Calculated properties

Rh<sub>5</sub>Pd<sub>3</sub>Sn<sub>2</sub> (No. 166)
functional: r2SCAN
bulk modulus: 204 GPa

Ti<sub>2</sub>Ta<sub>2</sub>Nb<sub>3</sub>B<sub>4</sub>C<sub>4</sub> (No. 71)
functional: r2SCAN
bulk modulus: 282 GPa

Mg<sub>5</sub>O<sub>4</sub>F<sub>2</sub> (No. 164)
functional: r2SCAN
bulk modulus: 77 GPa

KBa<sub>2</sub>Mg<sub>2</sub>Mn<sub>3</sub>As<sub>5</sub> (No. 129)
functional: r2SCAN+rVV10
bulk modulus: 44 GPa

Ag<sub>5</sub>Sb<sub>4</sub>O<sub>12</sub> (No. 160)
functional: r2SCAN
bulk modulus: 133 GPa

In<sub>3</sub>TiSe<sub>3</sub>S<sub>2</sub> (No. 6)
functional: r2SCAN+rVV10
bulk modulus: 38 GPa

tungsten trioxide (No. 147)
functional: r2SCAN
bulk modulus: 68 GPa
experiment: WO3 (P21/c): bulk modulus 27 GPa

Y7Th2C3N3F6 (P3m1)
functional: r2SCAN
bulk modulus: 133 GPa

Cr<sub>5</sub>IrTa<sub>6</sub>O<sub>24</sub> (No. 10)
functional: r2SCAN+U
bulk modulus: 240 GPa

ZrPdAu<sub>2</sub> (No. 59)
functional: r2SCAN
bulk modulus: 164 GPa

NiPdF<sub>8</sub> (No. 5)
functional: r2SCAN+rVV10
bulk modulus: 54 GPa

LiZn5Ti12O30 (Amm2)
functional: r2SCAN
bulk modulus: 174 GPa